DFT results

SCAN predicts that As at the Bi position (As_Bi) in Bi₂Sb₂Te₃ [R3̄m] (on 1 of 8 sublattice sites) (remark: doubtful: it includes the strain energy of another functional's geometry) has a substitution energy of 0.16 eV.
GGA-PBEsol gives a neutral vacancy on the Fe sublattice (V_Fe) in Al₂FeSc [P4/mmm] (32-atom simulation cell) a mean outward shift of the defect site's first shell of neighbours of -0.054 Å and a largest shift of a host atom of 0.101 Å.
HSE gives neutral N at an interstitial site (Nᵢ) in InAg₃ [C2/m] (supercell of 32 atoms, under indium-rich conditions) (remark: doubtful: it includes the strain energy of another functional's geometry) a formation energy of 3.00 eV.
r2SCAN+rVV10 gives a two-dimensional structure of Ta₂NiS₆ [C2/m] (layer count 1) a work function of 5.71 eV.
LDA gives the RuSr₂H₆(111) surface [Fm3̄m] (d_slab = 13.0 Å) an electron affinity of 1.16 eV.
SOGGA gives the (101) surface of Ca3La4 [I4/mmm] (7.4 Å film) a theoretical band gap of 0.00 eV.
r²SCAN gives neutral C at an interstitial site (Cᵢ) in V₃TiO₆ [R3m] (30-atom simulation cell) (remark: doubtful) a largest spin moment on one atom of 1.601 μB.
GGA-PBEsol gives SrAg2GaGe [I4mm] a formation energy of -0.37 eV/atom.
WC gives Ca2PdAu3In2 [P3m1] a density of states within about 0.4 eV of the Fermi level of 0.432 states/eV per atom.
vdW-DF3-opt1 predicts that the (10-11) surface of Ta3In2Se6 [R32] (5.0 Å film) (remark: doubtful: it includes the strain energy of another functional's geometry) has a surface energy of 0.92 J/m2.
r²SCAN gives the (010) surface of Pb3S2Se [P21/m] (8.4 Å film) an electron affinity of 3.13 eV.
AM05 predicts that a neutral As-on-Ga antisite defect (As_Ga) (site 1 of 4) in AlGa₂N₂As [Pm] (pure-element reservoirs, 24-atom supercell) (remark: doubtful: it includes the strain energy of another functional's geometry) has a formation energy of 2.55 eV.
PET-OMAD-S (machine-learned potential) gives Ga3Bi2SbSe6Te3 [P31m] (remark: doubtful: it includes the strain energy of another functional's geometry) a formation energy of -0.29 eV/atom.
GGA-PBEsol gives Zn₄PtHf₅ [P4/mmm] a lowest optical phonon at the zone centre (negative if imaginary) of 48.20 cm⁻¹.
sX-LDA predicts that a (11-20) film of RbBS2 (about 8 Å thick) has an ionization potential of 4.66 eV.
HSE predicts that Ti at the Zr position (Ti_Zr) in Ru₃ZrC [Pm3̄m] (on 1 of 8 sublattice sites) has a density of states within about 0.4 eV of the Fermi level of 0.216 states/eV per atom.
EV93 predicts that Sn substituting for Al in Sc9ZrAl2 [P4/mmm] (1 in 4) has a density of states within about 0.4 eV of the Fermi level of 1.350 states/eV per atom.
GGA-PBEsol predicts that a neutral Cu-on-Al antisite in AgCuAl6 [Fm-3m] (32-atom cell, from the pure elements) has a formation energy of -0.34 eV.
LDA predicts that the Rb₂TeSe₂(110) surface [Cmc2₁] (d_slab = 19.0 Å) has an ionization potential of 3.85 eV.
HSE gives a neutral vacancy on the Sn sublattice (v_Sn) (12-fold site) in Sn₄V₆Zr [C2/m] (33-atom simulation cell) a density of states within about 0.4 eV of the Fermi level of 0.395 states/eV per atom.
GGA-PBEsol gives DyNiSi2 [Cmcm] (remark: not the ground state) a lattice constant a of 3.949 Å, a lattice constant b of 16.25 Å, a lattice constant c of 3.940 Å, a density of 7.287 g/cm³, a mean distance to the nearest neighbour of 2.438 Å and a shortest distance between two atoms of 2.238 Å.
GGA-PBEsol predicts that Y6Sb2As3Te [P-1] has a density of states within about 0.4 eV of the Fermi level of 0.229 states/eV per atom.
HSE gives Br at the O position (Br_O) in rutile TiO₂ (on 1 of 32 sublattice sites) (remark: doubtful: the cell isn't fully relaxed) a theoretical widest gap near the Fermi level of 2.148 eV, a theoretical gap between filled and empty levels of 1.112 eV, a net spin moment of the cell of 1 μB and a largest spin moment on one atom of 0.691 μB. In the lab, undoped TiO2 (rutile, P42/mnm) shows a band gap of 3.1 eV (bulk).
r2SCAN+SOC gives a neutral Ag-on-Al antisite (site 1 of 2) in Sc4AgAl3 [Pmmm] (32-atom cell) a density of states within about 0.4 eV of the Fermi level of 0.664 states/eV per atom.